LiAgAl2Sn2Se8 (Imm2, No. 44)
functional: PBEsol
enthalpy of mixing ΔH_mix from the Imma end members AgAlSnSe4 and LiAlSnSe4: -1.006 meV per atom